Calculated properties

## diamond-cubic Ge (Fd-3m), Pd on Ge's site, at the measured lattice, charge 0
r2SCAN results
remark: the ground state's spin is unsure
Bader charge of Ge (one atom 2.4 Å from the defect's centre, the 3rd highest in value of 3 sorts there): 0.02 e
Bader charge of Ge (one atom 2.4 Å from the defect's centre, the 2nd highest in value of 3 sorts there): 0.11 e
Bader charge of Ge (mean over 2 atoms 2.4 Å from the defect's centre, the highest in value of 3 sorts there): 0.18 e
Bader charge of Ge (mean over 3 atoms 3.8 Å from the defect's centre): 0.00 e
Bader charge of Ge (mean over 2 atoms 3.9 Å from the defect's centre): 0.00 e
Bader charge of Ge (mean over 2 atoms 4.0 Å from the defect's centre): -0.01 e